DFT results

According to r2SCAN + SOC, Cu2InAlTe4 in I-42m has a SO split-off energy of 0.48 eV, a hole-band spin splitting of 0.00 meV, a conduction band spin-splitting energy of 15 meV and a spin-splitting parameter α of the conduction band of 0.48 eV Å. According to r2SCAN + SOC, cubic MoF6 has a SO split-off energy of 0.033 eV, a hole-band spin splitting of 0.00 meV, a spin-splitting coefficient α_VB of 0.00 eV Å, a conduction band spin-splitting energy of 0.00 meV and a spin-splitting parameter α of the conduction band of 0.00 eV Å. According to r2SCAN + SOC, antifluorite Na2S has a SO split-off energy of 0.074 eV, a hole-band spin splitting of 0.00 meV, a spin-splitting coefficient α_VB of 0.00 eV Å, a conduction band spin-splitting energy of 0.00 meV and a spin-splitting parameter α of the conduction band of 0.00 eV Å. At the r2SCAN + SOC level, CuInSnSe4 in I-4 shows a SO split-off energy of 0.18 eV, a hole-band spin splitting of 0.00 meV, a spin-splitting coefficient α_VB of 0.07 eV Å, a conduction band spin-splitting energy of 0.00 meV and a spin-splitting parameter α of the conduction band of 0.17 eV Å.